| Formula | Space group | Theory | HSE06 conductivity effective mass of electrons [mₑ] |
|---|---|---|---|
| ordered Mg₀.₅Cd₀.₅Se | No. 115 | a thermal average over PBEsol's bands (fitted to HSE06's) | 0.181 |